DFT results

Task: estimate the PBEsol ΔSCF on r2SCAN+rVV10 geometries result for a surface O atom (bonded to Hf, and to Hf of the adsorbate; accepting an H bond from O; level with the adsorbate-free surface's top heavy atom) beside the adsorbed product of the step O-Hf(NEt2)3* + H2O → O-Hf(NEt2)2(OH)* + HNEt2 (earlier: Hf(NEt2)4 binds at O-H and loses NEt2 as HNEt2) on OH-terminated m-HfO2(-111) (terminal OH: 2.3 nm⁻², bridging OH: 2.3 nm⁻²) (coverage 0.76 per nm²) (remark: its lab check passed, but had no case like this; the product may have lower forms).
Answer: O 1s core ionization energy (relative to the vacuum level of the surface with no adsorbate, calibrated using one experimental peak) 535.10 eV and O 1s binding energy shift relative to the substrate peak -0.25 eV

Task: estimate the PBEsol ΔSCF on r2SCAN geometries result for an O atom (bonded to 1 Ti at 1.78 Å and 1 Zr at 2.04 Å with an angle of 149°; 2.0 Å from the defect's centre; 2.0 Å into the monoclinic ZrO2(010) from the electrode's outer plane) at a Ti vacancy (in the electrode's outer plane) in a stack of m-ZrO2(010) with TiN(001) top and bottom electrodes and 5.5 additional O atoms per nm² (remark: atoms' shifts narrowly missed their lab check; one small model of the interface; includes a wider rearrangement of the stack; atoms move off their sites; the oxide's binding energies are probably too high).
Answer: O 1s binding energy relative to the Fermi level, calibrated to one measured line 530.25 eV

Q: What does r2SCAN ΔSCF on r2SCAN+rVV10 geometries give for a surface O atom (bonded to Si, and to Si of the adsorbate; 0.4 Å below the adsorbate-free surface's top heavy atom) beside the adsorbed product of the step O-H* + SiMe3(OMe) → O-SiMe2(OMe)* + CH4 on am-SiO2 with a surface OH concentration of 4.1 per nm² (coverage 0.69 per nm²) (remark: its lab check passed, but had no case like this; one small patch, and a learned potential made the glass; the surface is metastable, as it has a lower form; the product may have lower forms)?
A: The O 1s core ionization energy (relative to the vacuum level of the surface with no adsorbate, calibrated using one experimental peak) is 537.83 eV, the O 1s binding energy shift relative to the substrate peak is -0.37 eV, the O 1s core-level shift excluding final-state screening, relative to the same line of the substrate is -0.39 eV and the final-state relaxation term in BE(O 1s) − BE(substrate O 1s) is 0.02 eV.

Task: estimate the HSE06 ΔSCF on r2SCAN+rVV10 geometries result for a surface O atom (bonded to Ga, and to Zr of the adsorbate; 0.5 Å below the adsorbate-free surface's top heavy atom) beside the adsorbed product of the step O-Zr(NEtMe)3* + H2O → O-Zr(NEtMe)2(OH)* + HNEtMe (earlier: Zr(NEtMe)4 binds at O-H and loses NEtMe as HNEtMe) on am-InGaZnO4 with a surface OH concentration of 6.9 per nm² (coverage 0.86 per nm²) (remark: its lab check passed, but had no case like this; one small patch, and a learned potential made the glass; the surface is metastable, as it has a lower form; the product may have lower forms).
Answer: O 1s core ionization energy (relative to the vacuum level of the surface with no adsorbate, calibrated using one experimental peak) 534.75 eV and O 1s binding energy shift relative to the substrate peak 0.21 eV

Task: estimate the r2SCAN ΔSCF on r2SCAN+rVV10 geometries result for an O atom (bonded to C, and to Si of the surface) of intact adsorbed acetone on pristine (010) facet of Pnma NiSi (smallest lattice constant b) (coverage 0.89 per nm²) (remark: its lab check passed, but had no case like this; the thin slab distorts; the surface is metastable, as it has a lower form).
Answer: O 1s binding energy (referenced to the Fermi level, calibrated to one measured line) 530.91 eV

Task: estimate the r2SCAN ΔSCF on r2SCAN+rVV10 geometries result for a surface O atom (bonded to 3 Al; 3.8 Å below the adsorbate-free surface's top heavy atom) beside reacted ZnEt2 (split into C2H5Zn (on O) and C2H5 (on Al)) on am-Al2O3 with a surface OH concentration of 7.2 per nm² (coverage 0.45 per nm²) (remark: its lab check passed, but had no case like this; one small patch, and a learned potential made the glass; the surface is metastable, as it has a lower form; other products may be lower).
Answer: O 1s core ionization energy (relative to the vacuum level of the surface with no adsorbate, calibrated using one experimental peak) 535.76 eV, O 1s binding energy shift relative to the substrate peak -0.27 eV, O 1s core-level shift excluding final-state screening, relative to the same line of the substrate -0.28 eV and final-state relaxation term in BE(O 1s) − BE(substrate O 1s) 0.01 eV

Task: estimate the PBEsol ΔSCF on r2SCAN+rVV10 geometries result for an O atom (bonded to H and O) of intact adsorbed H2O2 on bare, unpassivated (110) RuAl (coverage 1.00 per nm²) (remark: its lab check passed, but had no case like this; at best metastable, as a reacted form is lower).
Answer: O 1s binding energy (referenced to the Fermi level, calibrated to one measured line) 531.61 eV

Task: estimate the r2SCAN ΔSCF on r2SCAN+rVV10 geometries result for an O atom (in ClMoO2; bonded to Mo, and to Sn of the surface) of the adsorbed product of the step MoO2Cl2 → MoO2Cl* + Cl* on bare (110) surface of rutile SnO2 (coverage 0.78 per nm²) (remark: its lab check passed, but had no case like this; the product may have lower forms; less sure, as electrons probably drifted into a level that the hole pulls down).
Answer: O 1s core ionization energy (relative to the vacuum level of the surface with no adsorbate, calibrated using one experimental peak) 537.18 eV, O 1s binding energy shift relative to the substrate peak 0.24 eV and final-state relaxation term in BE(O 1s) − BE(substrate O 1s) -0.37 eV

Task: estimate the HSE06 ΔSCF on r2SCAN+rVV10 geometries result for a surface O atom (bonded to 2 Ga, and to Ga of the adsorbate; 1.7 Å below the adsorbate-free surface's top heavy atom; one of 2 alike) beside the adsorbed product of the step (O)2GaEt* + H2O → (O)2Ga(OH)* + C2H6 (earlier: GaEt3 binds at O-H and loses Et as C2H6, then the grafted group loses Et as C2H6 to another O-H) on hydroxylated β-Ga2O3(010), with 5.8 terminal OH and 5.8 bridging OH per nm² (coverage 0.73 per nm²) (remark: its lab check passed, but had no case like this; the product may have lower forms).
Answer: O 1s core ionization energy (relative to the vacuum level of the surface with no adsorbate, calibrated using one experimental peak) 535.73 eV and O 1s binding energy shift relative to the substrate peak -0.02 eV

Q: What does PBEsol ΔSCF on r2SCAN+rVV10 geometries give for an O atom (bonded to H and C, and to Ru of the surface) of intact adsorbed MeOH on clean Ru(0001) surface (coverage 0.99 per nm²)?
A: The O 1s binding energy (referenced to the Fermi level, calibrated to one measured line) is 533.05 eV.

Task: estimate the HSE06 ΔSCF on r2SCAN+rVV10 geometries result for a surface O atom (bonded to 3 Ti; 0.6 Å below the surface's top heavy atom; one of 6 alike) of TiO2(101) (anatase, clean surface).
Answer: O 1s core ionization energy (vacuum-level reference, calibrated using one measured peak) 536.00 eV and O 1s binding energy shift relative to the substrate peak 0.36 eV

Q: What does PBEsol ΔSCF on r2SCAN+rVV10 geometries give for a surface O atom (bonded to H and Ir, and to Si of the adsorbate; 1.0 Å above the adsorbate-free surface's top heavy atom) beside reacted SiHMe3 (split into C3H9Si (on O) and H (on O)) on Ir(111) surface with a 1/4 ML (2×2) oxygen overlayer in fcc hollow sites (coverage 0.98 per nm²) (remark: its lab check passed, but had no case like this; other products may be lower)?
A: The O 1s binding energy (referenced to the Fermi level, calibrated to one measured line) is 532.07 eV.

Task: estimate the LAK ΔSCF on r2SCAN geometries result for an O atom (bonded to 3 Mo at 2.00 to 2.10 Å; 1.2 Å outside the electrode's outer plane) in a stack of amorphous SiO2 between Mo(110) electrodes with 1.8 more O per nm² (remark: atoms' shifts narrowly missed their lab check; one small model of the interface; the stack has a lower, rebuilt form; the oxide's binding energies are probably too high).
Answer: O 1s binding energy relative to the Fermi level, calibrated to one measured line 530.04 eV

Q: What does PBEsol ΔSCF on r2SCAN+rVV10 geometries give for an O atom (bonded to C; O-C 1.15 Å; one of 3 alike) of intact adsorbed W(CO)6 on p(2×1)-O/Mo(110) (0.5 ML, threefold hollow) (coverage 0.89 per nm²) (remark: its lab check passed, but had no case like this; at best metastable, as a reacted form is lower; a charge-transfer final state, so the main line may lie higher)?
A: The O 1s binding energy (referenced to the Fermi level, calibrated to one measured line) is 532.43 eV.